PBEsol on HSE06 geometries predicts that an O vacancy (charge 0; 0.3 Å into the Si from the interface; nearest its centre are Si at 1.4 Å, Si at 1.5 Å and O at 2.5 Å) in a stack of SiO2 on Si(001) under 1.5% biaxial tension (remark: atoms' shifts narrowly missed their lab check; one small model of the interface) has an initial-state Si 2p binding-energy shift caused by the defect (one atom 1.4 Å from the defect's centre) of -0.05 eV, an initial-state Si 2p binding-energy shift caused by the defect (one atom 1.5 Å from the defect's centre) of -0.09 eV, an initial-state O 1s binding-energy shift caused by the defect (mean over 2 atoms 2.5 Å from the defect's centre) of 0.03 eV, an initial-state Si 2p binding-energy shift caused by the defect (one atom 3.1 Å from the defect's centre) of 0.09 eV, an initial-state O 1s binding-energy shift caused by the defect (one atom 3.1 Å from the defect's centre) of 0.03 eV and an initial-state Si 2p binding-energy shift caused by the defect (one atom 3.2 Å from the defect's centre) of 0.08 eV.